Calculated properties

Pd8AlSb2 (Immm) by DFT (r2SCAN) -> ratio of absorption cross-section to particle volume for a small sphere suspended in water at wavelengths of 400 to 700 nm 20 μm²/μm³, ratio of absorption cross-section to particle volume for a small sphere suspended in water at wavelengths of 700 to 1350 nm 4.6 μm²/μm³
tetragonal La2Pt4AuGe3 (P-4m2) by DFT (r2SCAN) -> ratio of absorption cross-section to particle volume for a small sphere suspended in water at wavelengths of 400 to 700 nm 19 μm²/μm³, ratio of absorption cross-section to particle volume for a small sphere suspended in water at wavelengths of 700 to 1350 nm 6.6 μm²/μm³
cubic PrPd3S4 (Pm-3n) by DFT (r2SCAN) -> ratio of absorption cross-section to particle volume for a small sphere suspended in water at wavelengths of 400 to 700 nm 15 μm²/μm³, ratio of absorption cross-section to particle volume for a small sphere suspended in water at wavelengths of 700 to 1350 nm 4.1 μm²/μm³
Sr2Rh3AgSb4 (P-4m2) by DFT (r2SCAN) -> ratio of absorption cross-section to particle volume for a small sphere suspended in water at wavelengths of 400 to 700 nm 29 μm²/μm³, ratio of absorption cross-section to particle volume for a small sphere suspended in water at wavelengths of 700 to 1350 nm 7.7 μm²/μm³
rhombohedral Ta6V7 (R-3m) by DFT (r2SCAN) -> ratio of absorption cross-section to particle volume for a small sphere suspended in water at wavelengths of 400 to 700 nm 9.8 μm²/μm³, ratio of absorption cross-section to particle volume for a small sphere suspended in water at wavelengths of 700 to 1350 nm 3.2 μm²/μm³
orthorhombic Mg2PdAg5 (Pbam) by DFT (r2SCAN) -> ratio of absorption cross-section to particle volume for a small sphere suspended in water at wavelengths of 400 to 700 nm 34 μm²/μm³, ratio of absorption cross-section to particle volume for a small sphere suspended in water at wavelengths of 700 to 1350 nm 1.4 μm²/μm³
ZrNi2Ge2 (P4/nmm) by DFT (r2SCAN) -> ratio of absorption cross-section to particle volume for a small sphere suspended in water at wavelengths of 400 to 700 nm 13 μm²/μm³, ratio of absorption cross-section to particle volume for a small sphere suspended in water at wavelengths of 700 to 1350 nm 5.6 μm²/μm³
BaMg2AuGe (I4mm) by DFT (r2SCAN) -> ratio of absorption cross-section to particle volume for a small sphere suspended in water at wavelengths of 400 to 700 nm 17 μm²/μm³, ratio of absorption cross-section to particle volume for a small sphere suspended in water at wavelengths of 700 to 1350 nm 6.2 μm²/μm³
V3Mn4Co (P4/mmm) by DFT (r2SCAN) -> ratio of absorption cross-section to particle volume for a small sphere suspended in water at wavelengths of 400 to 700 nm 9.0 μm²/μm³, ratio of absorption cross-section to particle volume for a small sphere suspended in water at wavelengths of 700 to 1350 nm 5.4 μm²/μm³
hexagonal MgAl5 (P-6m2) by DFT (r2SCAN) -> ratio of absorption cross-section to particle volume for a small sphere suspended in water at wavelengths of 400 to 700 nm 2.0 μm²/μm³, ratio of absorption cross-section to particle volume for a small sphere suspended in water at wavelengths of 700 to 1350 nm 0.60 μm²/μm³
hexagonal ScHf5Zr3 (P63/mcm) by DFT (r2SCAN) -> ratio of absorption cross-section to particle volume for a small sphere suspended in water at wavelengths of 400 to 700 nm 11 μm²/μm³, ratio of absorption cross-section to particle volume for a small sphere suspended in water at wavelengths of 700 to 1350 nm 5.1 μm²/μm³
Ba2MgPd4Sb3 (P-4m2) by DFT (r2SCAN) -> ratio of absorption cross-section to particle volume for a small sphere suspended in water at wavelengths of 400 to 700 nm 25 μm²/μm³, ratio of absorption cross-section to particle volume for a small sphere suspended in water at wavelengths of 700 to 1350 nm 8.3 μm²/μm³
tetragonal Ca2RhAu3Ge4 (P-4m2) by DFT (r2SCAN) -> ratio of absorption cross-section to particle volume for a small sphere suspended in water at wavelengths of 400 to 700 nm 25 μm²/μm³, ratio of absorption cross-section to particle volume for a small sphere suspended in water at wavelengths of 700 to 1350 nm 5.1 μm²/μm³
Ca5Au2Zn (I4/mcm) by DFT (r2SCAN) -> ratio of absorption cross-section to particle volume for a small sphere suspended in water at wavelengths of 400 to 700 nm 58 μm²/μm³, ratio of absorption cross-section to particle volume for a small sphere suspended in water at wavelengths of 700 to 1350 nm 4.9 μm²/μm³
Zr2AgAu (P4mm) by DFT (r2SCAN) -> ratio of absorption cross-section to particle volume for a small sphere suspended in water at wavelengths of 400 to 700 nm 12 μm²/μm³, ratio of absorption cross-section to particle volume for a small sphere suspended in water at wavelengths of 700 to 1350 nm 4.5 μm²/μm³
tetragonal SrCa5Cd4 (P4/mmm) by DFT (r2SCAN) -> ratio of absorption cross-section to particle volume for a small sphere suspended in water at wavelengths of 400 to 700 nm 43 μm²/μm³, ratio of absorption cross-section to particle volume for a small sphere suspended in water at wavelengths of 700 to 1350 nm 6.9 μm²/μm³